Computed values

* VWS4 (P-3m1): PBEsol net moment 0.1 μB/atom
* BaBiFeO6Pb (F-43m, No. 216), AFM stacking of FM (001) layers: LDA net moment 0.0 μB/atom
* WReS2Se2 (P-6m2), at 4 GPa: PBE+D3(BJ) net moment 0.1 μB/atom
* CrVO4-type FeO4P, +1% biaxial strain parallel to (001): PBEsol net moment 0.8 μB/atom
* zirconium nickel germanide Zr6Ni16Ge7 (Fm-3m, No. 225): PBE net moment 0.0 μB/atom
* Fe-Pd-Ni compound Fe3PdNi2 (C2/m, No. 12), +2% (001) biaxial strain, out-of-plane dimension fixed: PBEsol net moment 1.6 μB/atom
* alpha-Co (P63/mmc, No. 194), under 6 GPa pressure: r²SCAN net moment 1.7 μB/atom; vs experiment: Co (P63/mmc) at ambient pressure: saturation moment per atom = 1.72 μB (bulk)
* iron cobalt nitride Fe2Co2N (P4/mmm, No. 123), -1.6% biaxial strain parallel to (001): r²SCAN net moment 1.7 μB/atom
* ClKPTi (R3m, No. 160), lattice parameters set to KTiPBr values: PBEsol net moment 0.2 μB/atom
* Co6GeSi5 (Pmm2), -2.25% uniaxial strain along [001]: LAK net moment 0.3 μB/atom
* CHf3N3V (Amm2, No. 38), [010]–[001] shear strain: +4.5%: PBE net moment 0.1 μB/atom
* CuFeSeTe (Pmm2, No. 25), +1.6% (001) biaxial strain, out-of-plane dimension fixed: rev-vdW-DF2 net moment 0.0 μB/atom
* Co-Au-Sn compound CoAuSn4 (C2/m, No. 12): WC net moment 0.1 μB/atom
* tantalum titanium vanadium oxide TaTi2VO8 (Cm, No. 8): r²SCAN net moment 0.2 μB/atom
* cobalt aluminum silicide Co4Al3Si (R3, No. 146), +1.6% (0001) biaxial strain, out-of-plane dimension fixed: PBE net moment 0.2 μB/atom
* copper gold oxide CuAuO2 (R-3m, No. 166), under 6 GPa pressure: r²SCAN net moment 0.4 μB/atom